Computed values

[PBEsol ΔSCF on r2SCAN+rVV10 geometries] beta-Si3N4 (10-10) (clean surface), C atom (in CH3; bonded to 3 H, and to Si of the surface; one of 2 alike) of reacted AlMe3 (split into CH3Al (on N) and 2 × CH3 (on Si)), adsorption density 0.76 nm⁻² (remark: not checked against measurements; other products may be lower): C 1s CLS (reference: C bonded to 3 H and Al in TMAl gas) = 0.63 eV
[r2SCAN+rVV10] Al(111) (clean), band of the symmetric Mo-C stretch of C bonded to Mo and O (one mode per cell) at the reacting site after the step Mo(CO)6 → Mo(CO)5* + CO*, 1.1 nm² supercell (remark: the product may have lower forms): avg. bond length (stretching bonds) = 2.011 angstrom, Cartesian harmonic force constant k coupling the two atoms along their bond = 9.0 eV/Å²
[HSE06 hybrid DFT] zinc-blende GaAs (space group F-43m), As on Ga's site next to a vacancy of Ga, charge 0, spin 1/2, about C1 symmetry, nucleus: Ga with 4 As at 2.43 to 2.52 Å, 2.43 Å from the atom with the most spin (remark: probably depends on the cell's size; the isotropic part lacks core polarization): ⁶⁹Ga isotropic hyperfine coupling = -49.4 MHz, anisotropic part (A∥ − a_iso)/2 of the ⁶⁹Ga hyperfine interaction = 5.29 MHz
[optB88-vdW//rev-vdW-DF2] SiCl3CH3 adsorbed on the Co/Si-terminated CoSi2(110) surface (remark: the same calculation in rev-vdW-DF2 missed its lab check on binding energies): adsorption free energy in the harmonic approximation at 200 °C and 10 Pa = 0.63 eV, adsorption free energy in the harmonic approximation at 300 °C and 10 Pa = 0.87 eV, adsorption free energy in the harmonic approximation at 400 °C and 10 Pa = 1.10 eV
[r2SCAN+rVV10] bare Mo(110), band of the antisymmetric Mo-C stretch of C bonded to three Mo and O (mixed with the skeletal bend at C bonded to three Mo and O; one mode per cell) at the reacting site after the step CoCp(CO)2 → Co(C5H5)(CO)* + CO*, 1.1 nm² cell (remark: the product may have lower forms): avg. bond length (stretching bonds) = 2.308 angstrom, Cartesian harmonic force constant k coupling the two atoms along their bond = 4.6 eV/Å², weight of the assigned motion in the band = 60 %
[HISS + transition-state theory with a kT/h prefactor] a Ge dangling bond (backed by three Si) near the interface of SiO2 on relaxed Si0.75Ge0.25(001), 0.5 Å into the Si0.75Ge0.25 from interface 2, total charge 0, reaction: Ge• + HF → Ge-F + H (remark: one path at one site in one model; the released atom ends up bonded, not free; not checked against measurements): log10(kf/s⁻¹) with zero-point energy correction at 125 °C = -4.0, log10(kf/s⁻¹) with zero-point energy correction at 400 °C = 3.2
[LAK on r2SCAN geometries] a-InGaZnO (In:Ga:Zn = 2:3:1), O atom (bonded to 1 In and 3 Ga; 4.00 Å from the defect) at an O vacancy (charge +2; the missing O was bonded to 2 In and 2 Ga; nearest metals Ga at 2.2 Å, In at 2.4 Å, In at 2.5 Å, Ga at 3.0 Å and Ga at 3.3 Å) (remark: such values missed their lab check; a learned potential made the glass): electric quadrupole coupling constant C_Q of the O-17 nucleus = 2.72 MHz
[r2SCAN meta-GGA] InP (space group F-43m, #216), periodically ordered alloy containing 1 Mg_In per 8 In lattice sites, electrically neutral F-43m cell of In7MgP8, shear loading along [11-2] on (111), fully relaxed apart from the imposed shear: min. In-P distance at max. stress (neighbors defined at zero strain) = 2.49 angstrom, longest In-P distance at maximum stress among pairs that are neighbours in the undeformed lattice = 2.67 angstrom, min. Mg-P distance at max. stress (neighbors defined at zero strain) = 2.52 angstrom, longest Mg-P distance at maximum stress among pairs that are neighbours in the undeformed lattice = 2.60 angstrom
[DD-RSH-CAM] cubic perovskite TiSrO3, point defect Sc_Ti: Sc–O nearest-neighbour bond length for charge +1 = 1.96 angstrom, off-center displacement of Sc (charge state +1) = 0.10 angstrom, Sc–O nearest-neighbour bond length for charge -1 = 2.05 angstrom, off-center displacement of Sc (charge state -1) = 0.00 angstrom
[RPBE//rev-vdW-DF2] SiH4 adsorbed on Si-terminated tetragonal WSi2(112) precovered with 4.8 CH3 per nm², 1.24 nm² cell (remark: the same calculation in rev-vdW-DF2 missed its lab check on clean surfaces): energy of adsorption (negative = exothermic) = 0.16 eV, ΔΔE_ads vs. clean surface (positive = weaker binding) = 0.05 eV
[HSE06 (relaxed in HSE06)] amorphous indium gallium zinc oxide (In:Ga:Zn = 2:1:3 in atomic ratio) with interstitial oxygen, average over sites (remark: a learned potential made the glass; not checked against measurements; it may sooner change its charge at some sites; a lower hop is often missed; the sites that gave a value needn't be typical): lowest single-hop barrier (charge -2, the spare oxide ion moves on) = 0.98 eV
[PBEsol ΔSCF on r2SCAN+rVV10 geometries] bare β-Ga2O3(010), surface Ga atom (bonded to H and 3 O; 0.1 Å above the adsorbate-free surface's top heavy atom) beside reacted H2 (split into H (on Ga) and H (on O)), coverage 0.73 per nm² (remark: its lab check passed, but had no case like this; the surface is metastable, as it has a lower form; its calibration, in a metal, may not carry over; other products may be lower): Ga 2p3/2 core ionization energy (relative to the vacuum level of the surface with no adsorbate, calibrated using one experimental peak) = 1122.25 eV
[RPBE at r2SCAN's lattice] ZrHfO4 (space group Pc, #7), (La_Zr + H_i) complex, orthorhombic (polar), alternately stacked (001) planes of Hf and Zr, defect charge 0, C1 point symmetry: H–O bond length at the defect = 0.978 angstrom, H...O separation between the hydrogen of the defect and the closest acceptor it points towards = 1.901 angstrom
[ωB97X-D3(BJ)] transition state of the gas-phase protolysis Al(CH3CH(CH3)O)(CH3)2 + CH3SH → Al(CH3CH(CH3)O)(CH3S)(CH3) + CH4, on the singlet surface: magnitude of the imaginary wavenumber = 1217 cm⁻¹, length of the extra aluminum-hydrogen bond connecting the two reaction partners = 1.83 angstrom, Mayer bond order for the additional inter-reactant Al-H bond = 0.15, Hirshfeld partial charge summed over the first reactant's atoms = -0.06 e
[HSE06-D3(BJ)//r2SCAN+rVV10] H-terminated Si(100)-(2×1) with one H per dimer atom, reaction Si-H* + Ge(NMe2)4 → Si-Ge(NMe2)3* + HNMe2 (ligand exchange on a hydrogen-ended surface), 1.18 nm² surface cell (remark: not checked against measurements): activation energy Ea measured from the adsorbed state = 0.86 eV, TS energy relative to isolated reactants = 0.10 eV, reverse barrier from the adsorbed products = 1.41 eV, effective activation barrier E_eff (maximum height of any state above any preceding state, desorption included) = 0.86 eV
[PBEsol ΔSCF on HSE06 geometries] nitrided SiO2 on the (0001) and (000-1) faces of 4H-SiC, C atom (bonded to 3 Si at 1.83 to 1.85 Å and 1 Al at 1.91 Å; bonded to the added Al; 4.0 Å into the 4H-SiC from the interface at the Si face (0001) of 4H-SiC) at Al on Si's site with added H (charge 0; 1.5 Å into the 4H-SiC from the interface at the Si face (0001) of 4H-SiC) in a stack (remark: atoms' shifts narrowly missed their lab check; one small model of the interface): C 1s CLS vs. the same atom with the defect absent = -0.48 eV, initial-state contribution to the C 1s core-level shift relative to the same atom without the defect = -0.49 eV, contribution of final-state screening to the carbon 1s XPS shift compared with the same atom without the defect = 0.01 eV
[HSE06 on r2SCAN geometries] a-InGaZnO (In:Ga:Zn = 1:4:1), O atom (bonded to 2 Ga and 1 Zn; 2.59 Å from the defect) at an O vacancy (charge 0; the missing O was bonded to 3 Ga and 1 Zn; nearest metals Ga at 1.4 Å, Ga at 1.8 Å, Ga at 2.4 Å, Zn at 2.5 Å and Ga at 3.7 Å) (remark: such values missed their lab check; a learned potential made the glass): electric quadrupole coupling constant C_Q of the O-17 nucleus = 6.08 MHz
[harmonic transition-state theory on RPBE//rev-vdW-DF2] surface reaction COOH_ads → COH_ads + O_ads on single-crystal Ir(100): log₁₀ of the forward rate constant kf (s⁻¹) at 200 °C = 2.6, log₁₀ of the forward rate constant kf (s⁻¹) at 300 °C = 4.4, log₁₀ of the forward rate constant kf (s⁻¹) at 400 °C = 5.6, log10 of the site-normalized backward rate constant in s⁻¹ at unit coverages, 300 °C = 6.5
[LAK ΔSCF on r2SCAN geometries] a-InGaZnO (In:Ga:Zn = 2:1:2), metal with a share of the trapped electrons at interstitial H (charge -1; with two electrons trapped on metals) (remark: not checked against measurements; a learned potential made the glass; without the cell's charged background, about 0.2 eV higher per unit of positive charge; most sites may ionize in a larger cell; most sites include a lasting rearrangement of the glass; most sites are probably less stable than at charge +1): Zn 2p BE shift vs. the defect-free film's Zn mean (average of 13 Zn sites) = -0.22 eV, ΔEB(Zn 2p) relative to the Zn average in the defect-free film (minimum of 13 Zn sites) = -0.86 eV, Zn 2p core-level binding energy shift relative to the Zn average in the defect-free film (maximum over 13 sites where the atom is Zn) = 0.24 eV
[r2SCAN+rVV10] layered hexagonal (held flat) GaN with Li on 4.17% of the cation sites and P on 4.17% of the cation sites, stress-free, one quasi-random Ga44Li2P2N48 cell (remark: not checked against measurements): energy relative to the wurtzite phase = 457.8 meV per formula unit
[PBEsol on rescaled r2SCAN geometries] TiSi2 (space group Fddd, #70), V_Si–I complex, I adjacent to 5 Ti and 9 Si (remark: not checked against measurements; the small cell strains the interstitial, raising its energy): vacancy trapping energy of interstitial iodine neglecting zero-point energy (positive when trapping is favorable) = 5.16 eV, vacancy trap binding energy for the iodine interstitial (attraction positive, r2SCAN ZPVE included) = 5.16 eV
[DLPNO-CCSD(T)/CBS//B3LYP-D4 plus ωB97M-V/SMD solvation] the aqueous reaction H2O + Zn(OH)(TeH)(H2O)2 → Zn(OH)2(H2O)2 + TeH2, undissociated molecules at 1 mol/L in pure water, no explicit solvent (remark: checked against only a few measurements): change in Gibbs energy on reaction at 25 °C = 69.2 kJ/mol
[LAK with a full core hole on r2SCAN geometries] amorphous InGaO_x (In/Ga = 1/2), O atom (neighbours Ga at 1.83 Å (which has 4 O), Ga at 1.86 Å (4 O), Ga at 1.94 Å (3 O); 3.0 Å from the defect) at an O vacancy (charge 0; the missing O was bonded to 1 In and 2 Ga; nearest metals Ga at 1.6 Å, Ga at 1.7 Å, In at 2.2 Å, In at 3.3 Å and Ga at 3.5 Å) (remark: such values missed their lab check; a learned potential made the glass): oxygen K-edge absorption threshold shift ΔE relative to the same atom in the absence of the defect = -0.50 eV, ΔE_centroid (O K-edge XAS, relative to the same atom without the defect) = -0.04 eV
[r2SCAN on HSE06 geometries] 4H-SiC, (P_C + Ti_Si) complex, 4H polytype, charge 0, spin 1/2, on the quasi-cubic site of C and the quasi-cubic site of Si, about Cs symmetry, nucleus: C with 3 Si at 1.83 to 1.84 Å and 1 Ti at 2.04 Å, 2.04 Å from the atom with the most spin, mean of 2 alike (remark: not fully relaxed; in a test radical the isotropic part was over 25% off the all-electron value): isotropic ¹³C hyperfine coupling constant = -4.27 MHz, ¹³C anisotropic hyperfine parameter b (A∥ = a + 2b) = 2.47 MHz